First-principles data

When PKU-5 (Al4B6O15) is calculated with r2SCAN, the slope of E$_{g}$(T) at T = 300 K is -0.64 meV/K, the energy gap shift due to zero-point motion is -985 meV, the band gap renormalization at 300 K is -1071 meV, the temperature-induced bandgap shift from 0 K to 300 K is -86 meV and the average electronic permittivity ε$_{el}$ is 2.60.

When Mg3CdSe4 (space group P-43m) is calculated with r2SCAN, the slope of E$_{g}$(T) at T = 300 K is -0.76 meV/K, the energy gap shift due to zero-point motion is -144 meV, the band gap renormalization at 300 K is -303 meV, the temperature-induced bandgap shift from 0 K to 300 K is -159 meV and the average electronic permittivity ε$_{el}$ is 4.70.

We ran r2SCAN on karrooite (magnesium dititanate) (space group Cmcm, #63) and found that its electron-phonon contribution to the band gap temperature coefficient at 300 K (fixed lattice) is -0.37 meV/K, its explicit (electron-phonon) part of the zero-point shift of E$_{g}$ is -529 meV and its electron-phonon renormalization of the band gap at 300 K (fixed lattice) is -572 meV.

When Ba5SrO6 (space group C2/m) is calculated with r2SCAN, the electron-phonon contribution to the band gap temperature coefficient at 300 K (fixed lattice) is -0.21 meV/K, the explicit (electron-phonon) part of the zero-point shift of E$_{g}$ is -320 meV and the electron-phonon renormalization of the band gap at 300 K (fixed lattice) is -325 meV.

When Al7BN8 (space group Cm) is calculated with r2SCAN, the slope of E$_{g}$(T) at 300 K from lattice expansion alone is -0.08 meV/K, the band gap shift due to zero-point lattice expansion is -46 meV and the ΔE$_{g}$(300 K) from thermal expansion (incl. zero-point) is -56 meV.

We ran r2SCAN on Fe$_{3}$Al$_{2}$Si$_{3}$ (space group P$\bar{1}$, #2) and found that its slope of E$_{g}$(T) at 300 K from lattice expansion alone is -0.03 meV/K, its band gap shift due to zero-point lattice expansion is -6 meV and its ΔE$_{g}$(300 K) from thermal expansion (incl. zero-point) is -12 meV.

We ran r2SCAN on B$_{6}$P (boron subphosphide) (space group R$\bar{3}$m, #166) and found that its slope of E$_{g}$(T) at T = 300 K is -0.20 meV/K, its energy gap shift due to zero-point motion is -174 meV, its band gap renormalization at 300 K is -198 meV, its temperature-induced bandgap shift from 0 K to 300 K is -24 meV and its average electronic permittivity ε$_{el}$ is 7.30.

We ran r2SCAN on HfZrO$_{4}$ (HZO) (space group P2$_{1}$, #4) and found that its electron-phonon contribution to the band gap temperature coefficient at 300 K (fixed lattice) is -0.70 meV/K, its explicit (electron-phonon) part of the zero-point shift of E$_{g}$ is -528 meV and its electron-phonon renormalization of the band gap at 300 K (fixed lattice) is -635 meV.

We ran r2SCAN on BaSiO$_{3}$ (barium metasilicate) (space group P2$_{1}$2$_{1}$2$_{1}$, #19) and found that its electron-phonon contribution to the band gap temperature coefficient at 300 K (fixed lattice) is -1.48 meV/K, its explicit (electron-phonon) part of the zero-point shift of E$_{g}$ is -623 meV and its electron-phonon renormalization of the band gap at 300 K (fixed lattice) is -921 meV.

When 6H-SiC (space group P63mc) is calculated with r2SCAN, the electron-phonon contribution to the band gap temperature coefficient at 300 K (fixed lattice) is -0.20 meV/K, the explicit (electron-phonon) part of the zero-point shift of E$_{g}$ is -207 meV and the electron-phonon renormalization of the band gap at 300 K (fixed lattice) is -235 meV.

We ran r2SCAN on InAlSb$_{2}$ (space group I$\bar{4}$2d, #122) and found that its slope of E$_{g}$(T) at 300 K from lattice expansion alone is -0.09 meV/K, its band gap shift due to zero-point lattice expansion is -24 meV and its ΔE$_{g}$(300 K) from thermal expansion (incl. zero-point) is -37 meV.

When MgCdSe$_{2}$ (space group R3m, #160) is calculated with r2SCAN, the slope of E$_{g}$(T) at 300 K from lattice expansion alone is -0.03 meV/K, the band gap shift due to zero-point lattice expansion is -12 meV and the ΔE$_{g}$(300 K) from thermal expansion (incl. zero-point) is -14 meV.

When zinc-blende beryllium sulphide is calculated with r2SCAN, the slope of E$_{g}$(T) at T = 300 K is -0.28 meV/K, the energy gap shift due to zero-point motion is -185 meV, the band gap renormalization at 300 K is -228 meV, the temperature-induced bandgap shift from 0 K to 300 K is -43 meV and the average electronic permittivity ε$_{el}$ is 4.90.

When Ag$_{3}$P$_{11}$ (space group Cm, #8) is calculated with r2SCAN, the electron-phonon contribution to the band gap temperature coefficient at 300 K (fixed lattice) is -0.26 meV/K, the explicit (electron-phonon) part of the zero-point shift of E$_{g}$ is -62 meV and the electron-phonon renormalization of the band gap at 300 K (fixed lattice) is -108 meV.

We ran r2SCAN on Mg$_{2}$GaO$_{2}$(BO$_{3}$) (space group Pbam, #55) and found that its slope of E$_{g}$(T) at T = 300 K is -0.95 meV/K, its energy gap shift due to zero-point motion is -739 meV, its band gap renormalization at 300 K is -878 meV, its temperature-induced bandgap shift from 0 K to 300 K is -139 meV and its average electronic permittivity ε$_{el}$ is 3.10.

We ran r2SCAN on Ba$_{2}$ZnSbP (space group P2$_{1}$/m, #11) and found that its slope of E$_{g}$(T) at T = 300 K is -0.05 meV/K, its energy gap shift due to zero-point motion is -39 meV, its band gap renormalization at 300 K is -44 meV, its temperature-induced bandgap shift from 0 K to 300 K is -5 meV and its average electronic permittivity ε$_{el}$ is 9.30.

We ran r2SCAN on orthorhombic-I hafnia and found that its slope of E$_{g}$(T) at 300 K from lattice expansion alone is -0.09 meV/K, its band gap shift due to zero-point lattice expansion is -29 meV and its ΔE$_{g}$(300 K) from thermal expansion (incl. zero-point) is -43 meV.

When CaMg$_{5}$S$_{6}$ (space group C2/m, #12) is calculated with r2SCAN, the slope of E$_{g}$(T) at 300 K from lattice expansion alone is -0.17 meV/K, the band gap shift due to zero-point lattice expansion is -27 meV and the ΔE$_{g}$(300 K) from thermal expansion (incl. zero-point) is -59 meV.

When CdO4S (space group Cmcm) is calculated with r2SCAN, the electron-phonon contribution to the band gap temperature coefficient at 300 K (fixed lattice) is -1.00 meV/K, the explicit (electron-phonon) part of the zero-point shift of E$_{g}$ is -487 meV and the electron-phonon renormalization of the band gap at 300 K (fixed lattice) is -686 meV.

We ran r2SCAN on BiGaO$_{3}$ (space group Pcca, #54) and found that its electron-phonon contribution to the band gap temperature coefficient at 300 K (fixed lattice) is -0.54 meV/K, its explicit (electron-phonon) part of the zero-point shift of E$_{g}$ is -297 meV and its electron-phonon renormalization of the band gap at 300 K (fixed lattice) is -387 meV.

When orthorhombic magnesium germanium nitride (space group Pna2$_{1}$, #33) is calculated with r2SCAN, the electron-phonon contribution to the band gap temperature coefficient at 300 K (fixed lattice) is -0.43 meV/K, the explicit (electron-phonon) part of the zero-point shift of E$_{g}$ is -279 meV and the electron-phonon renormalization of the band gap at 300 K (fixed lattice) is -348 meV.

When 4H-zinc sulphide (space group P6$_{3}$mc, #186) is calculated with r2SCAN, the slope of E$_{g}$(T) at T = 300 K is -0.53 meV/K, the energy gap shift due to zero-point motion is -129 meV, the band gap renormalization at 300 K is -233 meV, the temperature-induced bandgap shift from 0 K to 300 K is -104 meV and the average electronic permittivity ε$_{el}$ is 5.40. In the lab, ZnS (phase not stated) shows an electronic permittivity of 5.

We ran r2SCAN on cubic copper(I) nitride and found that its slope of E$_{g}$(T) at 300 K from lattice expansion alone is 0.02 meV/K, its band gap shift due to zero-point lattice expansion is 23 meV and its ΔE$_{g}$(300 K) from thermal expansion (incl. zero-point) is 23 meV.

We ran r2SCAN on YCuSnS3 (space group P21/m) and found that its slope of E$_{g}$(T) at T = 300 K is -0.47 meV/K, its energy gap shift due to zero-point motion is -109 meV, its band gap renormalization at 300 K is -203 meV, its temperature-induced bandgap shift from 0 K to 300 K is -94 meV and its average electronic permittivity ε$_{el}$ is 8.10.